* K2TlCeCl6 [P21/c]: r2SCAN+U field gradient Vzz (K) 1.17 ×10²¹ V/m², field gradient's asymmetry (K) 0.69, quadrupole coupling size (K) 1.71 MHz, highest NQR line (K) 0.923 MHz, field gradient Vzz (Tl) -4.72 ×10²¹ V/m², field gradient's asymmetry (Tl) 0.30
* Ta5Nb4Pd2 [C2/m]: r2SCAN meta-GGA field gradient Vzz (Pd) 9.93 ×10²¹ V/m², field gradient's asymmetry (Pd) 0.25, quadrupole coupling size (Pd) 158 MHz, highest NQR line (Pd) 47.0 MHz
* CrMn5Co2 [I4/mmm, #139]: r2SCAN meta-GGA field gradient Vzz (Cr) 1.29 ×10²¹ V/m², field gradient's asymmetry (Cr) 0.00, quadrupole coupling size (Cr) 4.67 MHz, highest NQR line (Cr) 2.34 MHz, field gradient Vzz (Co) 1.75 ×10²¹ V/m², field gradient's asymmetry (Co) 0.53
* MnPd14Ga [P4/mmm, #123]: r2SCAN meta-GGA field gradient Vzz (Mn) -0.39 ×10²¹ V/m², field gradient's asymmetry (Mn) 0.00, quadrupole coupling size (Mn) 3.13 MHz, highest NQR line (Mn) 0.939 MHz, field gradient Vzz (Ga) -1.09 ×10²¹ V/m², field gradient's asymmetry (Ga) 0.00
* CoIrAs6 [C2/m, #12]: r2SCAN meta-GGA field gradient Vzz (Co) -2.42 ×10²¹ V/m², field gradient's asymmetry (Co) 0.42, quadrupole coupling size (Co) 24.5 MHz, highest NQR line (Co) 5.16 MHz
* La6Pt3C [P21/c]: r2SCAN meta-GGA field gradient Vzz (C) -0.70 ×10²¹ V/m², field gradient's asymmetry (C) 0.71
* Zn2NBr [Pna21]: r2SCAN meta-GGA field gradient Vzz (N) -0.76 ×10²¹ V/m², field gradient's asymmetry (N) 0.44, quadrupole coupling size (N) 0.374 MHz, highest NQR line (N) 0.321 MHz, field gradient Vzz (Br) 8.60 ×10²¹ V/m², field gradient's asymmetry (Br) 0.94
* MgZrSn [P4/nmm, #129]: r2SCAN meta-GGA field gradient Vzz (Mg) -0.51 ×10²¹ V/m², field gradient's asymmetry (Mg) 0.00, quadrupole coupling size (Mg) 2.48 MHz, highest NQR line (Mg) 0.743 MHz, field gradient Vzz (Zr) -1.01 ×10²¹ V/m², field gradient's asymmetry (Zr) 0.00